Calculations on the As primary knock-on atom (PKA) in cubic AlAs in #216 (one simulation of a primary knock-on atom with 4 bonds to aluminum, 0 K cell of 144 atoms, launched with 11.9 eV roughly 3° off [-1-1-1] and 3° from head-on toward a bonded neighbor, launch line passing 0.1 Å from the aluminum atom 2.5 Å ahead) with r²SCAN molecular dynamics yield a distance of the struck atom from its site (at 61.25 fs) of 1.27 Å, a distance of the struck atom from its site (at 92.46 fs) of 1.12 Å, a distance of the struck atom from its site (at 136.29 fs) of 0.71 Å, a distance of the struck atom from its site (at 204.46 fs) of 0.11 Å, a distance of the struck atom from its site (at 301.86 fs) of 0.40 Å and a distance of the struck atom from its site (at 452.82 fs) of 0.53 Å.